Simulation summary

According to r2SCAN+U, hematophanite-type Pb4Fe3O8Br has a density of 8.25 g/cm³ and an energy above competing phases of 22 meV/atom.
According to DFT-r2SCAN, RaHfO3 (Pm-3m) has a density of 10.01 g/cm³, an energy above competing phases of -55 meV/atom and a cohesive energy of 6.84 eV/atom.
At the DFT-r2SCAN level, Ba4Cd3O4S3 (P63mc) shows a density of 5.26 g/cm³, an energy above competing phases of 14 meV/atom and a cohesive energy of 4.26 eV/atom.
According to r2SCAN+rVV10, Cs2Sn2Se2S3 (R3) has a density of 3.97 g/cm³, an energy above competing phases of 46 meV/atom and a cohesive energy of 3.45 eV/atom.
According to DFT-r2SCAN, Hf3Ti2Ga3 (P63/mcm) has a density of 9.63 g/cm³, an energy above competing phases of -49 meV/atom, a cohesive energy of 5.18 eV/atom and a states at Fermi level of 0.55 per eV per atom.
At the r2SCAN+U level, KVO2 (I-42d) shows a density of 3.23 g/cm³ and an energy above competing phases of 82 meV/atom.
At the DFT-r2SCAN level, copper(I) chloride (F-43m) (spin polarization neglected) shows a density of 1.60 g/cm³ and a cohesive energy of 2.88 eV/atom. Measurements on CuCl (γ, zincblende, F-43m) find a density of 4.14 g/cm³.
According to DFT-r2SCAN, Cs2NaLaP2 (P42/nmc) has a density of 3.90 g/cm³, an energy above competing phases of -23 meV/atom and a cohesive energy of 3.06 eV/atom.
According to r2SCAN+rVV10, LiRaBi (P63/mmc) has a density of 6.91 g/cm³, an energy above competing phases of -62 meV/atom and a cohesive energy of 2.89 eV/atom.
According to r2SCAN+rVV10, RbAlGe3O8 (P-1) has a density of 4.66 g/cm³, an energy above competing phases of 18 meV/atom and a cohesive energy of 5.25 eV/atom.
At the DFT-r2SCAN level, Ba6N3I2Cl (P-3m1) shows a density of 5.24 g/cm³, an energy above competing phases of 1 meV/atom and a cohesive energy of 3.91 eV/atom.
At the DFT-r2SCAN level, LaNi4Sb12 (Im-3) shows a density of 7.63 g/cm³, an energy above competing phases of 81 meV/atom, a cohesive energy of 3.36 eV/atom and a states at Fermi level of 0.67 per eV per atom.
According to DFT-PBE, LaYNiZn3 (Cm) has a density of 6.57 g/cm³, a cohesive energy of 3.11 eV/atom and a states at Fermi level of 0.68 per eV per atom.
At the DFT-r2SCAN level, sodium zinc antimonide (P4/nmm) shows a density of 4.80 g/cm³, an energy above competing phases of 9 meV/atom, a cohesive energy of 2.11 eV/atom and a states at Fermi level of 0.08 per eV per atom.
According to DFT-r2SCAN, BaBe2(BO3)2 (C2) has a density of 3.76 g/cm³, an energy above competing phases of 65 meV/atom and a cohesive energy of 6.44 eV/atom.
At the DFT-PBE level, SmBi2O4I (P4/mmm) shows a density of 8.11 g/cm³ and an energy above competing phases of -61 meV/atom.
According to DFT-r2SCAN, Cs3CuBi2 (C2/m) has a density of 5.16 g/cm³, a cohesive energy of 2.04 eV/atom and a states at Fermi level of 0.075 per eV per atom.
At the DFT-r2SCAN level, Sc3Be4Ge2 (P-3m1) shows a density of 3.94 g/cm³, an energy above competing phases of 112 meV/atom, a cohesive energy of 4.35 eV/atom and a states at Fermi level of 0.49 per eV per atom.
According to DFT-r2SCAN, Bi2OCl3F (P-1) has a density of 5.93 g/cm³, an energy above competing phases of 39 meV/atom and a cohesive energy of 3.24 eV/atom.
At the r2SCAN+rVV10 level, Cs2CuVS4 (C2/c) shows a density of 3.78 g/cm³ and a cohesive energy of 4.12 eV/atom.
According to r2SCAN+rVV10, RbFeS2 (C2/c) has a density of 3.27 g/cm³ and a cohesive energy of 4.03 eV/atom. When it is measured, the density is 3.21 g/cm³ (X-ray density, X-ray diffraction).
According to r2SCAN+rVV10, BaLuCuSe3 (Cmcm) has a density of 6.86 g/cm³, an energy above competing phases of -57 meV/atom and a cohesive energy of 4.99 eV/atom.
At the DFT-PBE level, SrCdSn (P-62m) shows a density of 5.91 g/cm³, an energy above competing phases of 23 meV/atom, a cohesive energy of 2.36 eV/atom and a states at Fermi level of 0.21 per eV per atom.
At the DFT-r2SCAN level, KBBF (P321) shows a density of 2.33 g/cm³ and a cohesive energy of 5.79 eV/atom. Experiment gives KBe2(BO3)F2 (R32) a density of 2.41 g/cm³ (single crystal).
According to r2SCANh, LaRhTe (P63mc) has a density of 8.39 g/cm³.
At the r2SCAN+rVV10 level, TaMoS4 (Pm) shows a density of 6.01 g/cm³, an energy above competing phases of 10 meV/atom, a cohesive energy of 5.53 eV/atom and a states at Fermi level of 0.35 per eV per atom.
At the DFT-PBE level, NdOI (P4/nmm) shows a density of 5.47 g/cm³ and an energy above competing phases of -172 meV/atom.
At the r2SCAN+rVV10 level, LiCrS2 (Fd-3m) shows a density of 3.28 g/cm³, an energy above competing phases of 16 meV/atom and a cohesive energy of 4.17 eV/atom. Experimentally, LiCrS2 (ordered NiAs type, P-3m1) has a density of 3.26 g/cm³ (X-ray density, X-ray diffraction).
At the DFT-r2SCAN level, KLaCrOsO6 (F-43m) shows a density of 7.13 g/cm³ and a cohesive energy of 5.56 eV/atom.
At the DFT-r2SCAN level, calcium carbide (Immm) shows a density of 3.38 g/cm³, a cohesive energy of 5.65 eV/atom and a states at Fermi level of 0.24 per eV per atom. Experiment gives CaC2 (I4/mmm) a density of 2.11 g/cm³.
At the DFT-r2SCAN level, RhIrO4 (P21/c) shows a density of 9.47 g/cm³, a cohesive energy of 4.96 eV/atom and a states at Fermi level of 0.528 per eV per atom.
At the DFT-r2SCAN level, Ba3BeZn2Si3 (P-62m) shows a density of 4.54 g/cm³, a cohesive energy of 3.38 eV/atom and a states at Fermi level of 0.235 per eV per atom.